DFT results

[r2SCAN] Ba2YNbO6 (space group Fm-3m), (110) surface, 12.0 Å film: ionisation energy = 5.4 eV